DFT results

r²SCAN+rVV10 gives CdN14P8 (Cmce) a calculated E_g (direct) of 3.86 eV.

r²SCAN+rVV10 gives Ba3BrO6Ti2 (P4/nmm) a largest local moment of 0.39 μ_B, a saturation magnetization of 0.05 T, a magnitude of the spin polarisation of the Fermi-level density of states of 81 % and a ferromagnetic stabilization energy relative to the lowest competing magnetic order of 15 meV per magnetic atom.

PBEsol gives Na2SiO3 (disodium metasilicate) (Cmc2_1) a shear modulus of elasticity of 35 GPa and a Young's modulus (Y) of 89 GPa.

r2SCAN gives BeAl2C2 (I-4) a V/N of 10 Å³/atom.

r²SCAN+rVV10 gives Rb6SbTe5O11F7 (P-1) a crystal density of 4.55 g/cc, a formation energy ΔE_cp relative to the most competing phases of 9 meV per atom and a cohesive energy per atom of 3.86 eV/atom.

r2SCAN predicts that the (0001) surface of Cu4ScSe4 (P-3m1) has a surface formation energy of 0.2 J m-2.

r2SCAN gives YbB4 (P4/mbm) a shear modulus of elasticity of 136 GPa and a Young's modulus (Y) of 320 GPa.

r²SCAN+rVV10 gives Cu2NS4 (C2/m) a formation energy of -0.1 eV/atom.